DFT results

r²SCAN gives HfTi7Si8 (space group Pm) a density of states within about 0.4 eV of the Fermi energy of 0.361 states/eV per atom.

r2SCAN+D3(BJ) gives Hf2 S3 Se1 (space group Imm2, No. 44) (fixed Mo2S3Se cell) a density of states within about 0.4 eV of the Fermi energy of 0.245 states/eV per atom.

vdW-DF-C09 predicts that Mo2 N4 Ta1 W1 (space group P3m1, No. 156) (uniaxially strained by -1% along [0001]) has a density of states within about 0.4 eV of the Fermi energy of 0.403 states/eV per atom.

GGA-PBE predicts that V4InC3 (space group P63/mmc) has a density of states within about 0.4 eV of the Fermi energy of 0.476 states/eV per atom.

GGA-PBE predicts that Hf1 Nb3 O8 (space group Cmmm, No. 65) has a density of states within about 0.4 eV of the Fermi energy of 0.547 states/eV per atom.

rev-vdW-DF2 predicts that Ag9 Al2 Ni1 (space group P-3m1, No. 164) (at 2.5 GPa) has a density of states within about 0.4 eV of the Fermi energy of 0.419 states/eV per atom.

optB86b-vdW gives Nb2 S3 Se5 W2 (space group P3m1, No. 156) a density of states within about 0.4 eV of the Fermi energy of 0.371 states/eV per atom.

rev-vdW-DF2 predicts that silicon diselenide (space group Pa-3, No. 205) has a density of states within about 0.4 eV of the Fermi energy of 0.450 states/eV per atom and a relative energy E_rel (reference: Ibam structure) of 356.2 meV atom⁻¹.

LDA gives Mo2 Re1 Te8 Ti1 (space group P-6m2, No. 187) (at 4 GPa) a density of states within about 0.4 eV of the Fermi energy of 0.473 states/eV per atom.

r²SCAN predicts that B1 Ni4 Y1 (space group P6/mmm, No. 191) (biaxially strained by +1.2% in the (10-10) plane) has a density of states within about 0.4 eV of the Fermi energy of 0.568 states/eV per atom, a total energy per atom referenced to zero strain of 3.461 meV atom⁻¹ and a mean in-plane stress (negative in compression) of 3.763 GPa.

LAK predicts that C6 Cr3 Nb1 Ta2 (space group Pmmm, No. 47) (uniaxial strain ∥ [010]: +1.5%, transverse dimensions constant) has a density of states within about 0.4 eV of the Fermi energy of 0.226 states/eV per atom, a DOS spin polarization near E_F of 28.36 % and a largest on-site spin moment of 2.613 μ_B.

r²SCAN predicts that Hf3 Nb1 Si8 (space group C222, No. 21) has a density of states within about 0.4 eV of the Fermi energy of 0.228 states/eV per atom.

GGA-PBEsol gives TaIrV (space group Pnma) a density of states within about 0.4 eV of the Fermi energy of 0.855 states/eV per atom, a G_H of 78.44 GPa and an aggregate Young's modulus Y (VRH) of 213.0 GPa.

GGA-PBE predicts that Ba3 Nb2 O9 Zr1 (space group P-3m1, No. 164) has a density of states within about 0.4 eV of the Fermi energy of 0.228 states/eV per atom.

GGA-PBE gives Ca5 Ge3 H1 (space group I4/mcm, No. 140) (remark: doubtful) a density of states within about 0.4 eV of the Fermi energy of 0.429 states/eV per atom.

LAK predicts that GaB5N5Sb (space group P3m1) has a density of states within about 0.4 eV of the Fermi energy of 0.258 states/eV per atom.

LDA predicts that tungsten mononitride (space group P63mc, No. 186) (uniaxially strained by +2% along [0001]) has a density of states within about 0.4 eV of the Fermi energy of 0.419 states/eV per atom.

GGA-PBEsol gives Hf2 Mo1 O8 V1 (space group Cmm2, No. 35) (remark: doubtful: the average over energy may be far from the value at the Fermi level itself, and can even change the other way) a density of states within about 0.4 eV of the Fermi energy of 0.336 states/eV per atom and a DOS spin polarization near E_F of 78.51 %.

LDA gives Re2 S3 Te1 (space group Imm2, No. 44) (fixed W2S3Te cell) a density of states within about 0.4 eV of the Fermi energy of 0.573 states/eV per atom.

SCAN predicts that Fe1 Mn1 Ni1 (space group Cm, No. 8) has a density of states within about 0.4 eV of the Fermi energy of 1.011 states/eV per atom and a largest on-site spin moment of 2.824 μ_B.

GGA-PBE predicts that Co2NiSi6 (space group Cmcm) has a density of states within about 0.4 eV of the Fermi energy of 0.269 states/eV per atom and a total-energy difference E − E(ordered I4/mmm) of -3.164 meV atom⁻¹.

r²SCAN predicts that B8 Fe3 Os1 (space group Amm2, No. 38) has a density of states within about 0.4 eV of the Fermi energy of 0.306 states/eV per atom.

revPBE+D3(BJ) predicts that Al1 Ga5 N5 P1 (space group P3m1, No. 156) has a density of states within about 0.4 eV of the Fermi energy of 0.045 states/eV per atom.

rSCAN gives trimanganese carbide (space group Pnma, No. 62) a density of states within about 0.4 eV of the Fermi energy of 1.108 states/eV per atom.

GGA-PBE predicts that P1 V1 Zr1 (space group Pnma, No. 62) (biaxially strained by -1.5% in the (100) plane) has a density of states within about 0.4 eV of the Fermi energy of 0.498 states/eV per atom.

GFN1-xTB (tight binding) predicts that C7 Mo2 Si5 (space group R3m, No. 160) (biaxially strained by +2% in the (0001) plane) has a density of states within about 0.4 eV of the Fermi energy of 0.285 states/eV per atom.

GGA-PBEsol gives Mg14 Sb1 Sn1 (space group Amm2, No. 38) (biaxially strained by -2.4% in the (001) plane) a density of states within about 0.4 eV of the Fermi energy of 0.435 states/eV per atom and a mean in-plane stress (negative in compression) of -2.243 GPa.

optB88-vdW gives Cs4 F1 P1 (space group Pmn21, No. 31) (under biaxial strain of +4.5% in the (001) plane, other dimensions fixed) (remark: doubtful: it relaxed to a cell whose proportions differ from the given one's by over 8%) a density of states within about 0.4 eV of the Fermi energy of 0.245 states/eV per atom, a total energy per atom referenced to zero strain of 20.60 meV atom⁻¹ and a mean in-plane stress (negative in compression) of 1.666 GPa.

GGA-PBE gives S2 Se1 Sn2 Te1 (space group P3m1, No. 156) (fixed Mo2S2SeTe cell) (remark: doubtful) a density of states within about 0.4 eV of the Fermi energy of 0.477 states/eV per atom.

GGA-PBEsol predicts that TiTaC2 (space group P2/m) (+1.5% uniaxial strain along [001]) has a density of states within about 0.4 eV of the Fermi energy of 0.286 states/eV per atom, a total energy per atom referenced to zero strain of 3.518 meV atom⁻¹ and a uniaxial stress (+ tensile, − compressive) of 7.278 GPa.

r²SCAN predicts that C5 Ta6 (space group C2/m, No. 12) has a density of states within about 0.4 eV of the Fermi energy of 0.307 states/eV per atom.

LDA gives L11 PtCo (remark: not the ground state) a density of states within about 0.4 eV of the Fermi energy of 1.478 states/eV per atom and a largest on-site spin moment of 1.766 μ_B. Measurements on PtCo (CuAuI type, P4/mmm) find an ordered moment of 1.6 μB (for Co, ordered).